formula & case & theory & mean net charge of the outer water shell from IAO population analysis [e] \\
\hline
C4H2O4²⁻ in water & singlet; ligand, in any protonation state: maleate & ωB97M-V/SMD//B3LYP-D4 with 12 explicit outer waters & -0.60 \\
aqueous [Ir(OH)6]²⁻ ion & octahedral, S = 1/2 & ωB97M-V/SMD//B3LYP-D4 with 12 explicit outer waters & -0.78 \\
monocation [Ce(OH)3(H2O)4]⁺ in water solution & pentagonal bipyramidal, S = 0 & ωB97M-V/SMD//B3LYP-D4 with 12 explicit outer waters & 0.28 \\
aqueous [CrO3(OH)]⁻ & tetrahedral, singlet & ωB97M-V/SMD//B3LYP-D4 with 12 explicit outer waters & -0.14 \\
aqueous-phase [Mo(H2O)6]3+ & oct., spin mult. 4 & ωB97M-V/SMD//B3LYP-D4 with 12 explicit outer waters & 0.92 \\
C2H5N4⁺(aq) & singlet, protonated at ring N ×2; ligand, in any protonation state: 3-amino-1,2,4-triazole & ωB97M-V/SMD//B3LYP-D4 with 12 explicit outer waters & 0.19 \\
singly charged HO2 anion in the aqueous phase & singlet, protonated at O; ligand, in any protonation state: peroxide & ωB97M-V/SMD//B3LYP-D4 with 12 explicit outer waters & -0.39 \\
aqueous-phase [Cr(OH)4(H2O)2]− & oct., spin mult. 4 & ωB97M-V/SMD//B3LYP-D4 with 12 explicit outer waters & -0.51 \\